DFT results

[r²SCAN] an O vacancy with added H near the interface of monoclinic HfO2(001) on amorphous SiO2, 1.5 Å into the monoclinic HfO2 from interface 1 (remark: one site in one model; the defect moves or rebonds away from this site; includes a wider rearrangement of the stack; the same calculation in HSE06 missed its lab check): thermodynamic transition level ε(+1/-1) referenced to the valence band maximum of monoclinic HfO2 = 3.87 eV